uncovered (111) face of platinum, surface Pt atom (bonded to 9 Pt, and to N of the adsorbate; 0.1 Å above the adsorbate-free surface's top heavy atom; one of 2 alike) beside reacted SiH(NMe2)3 (split into C6H18N3Si (on Pt) and H (on Pt)), adsorption density 0.94 nm⁻² by PBEsol ΔSCF on r²SCAN+rVV10 geometries (remark: its lab check passed, but had no case like this; other products may be lower) → binding energy of the Pt 4f7/2 photoemission line (zero at the Fermi level, calibrated using one measured line) 71.26 eV, ΔE_B(Pt 4f7/2) relative to the substrate line 0.20 eV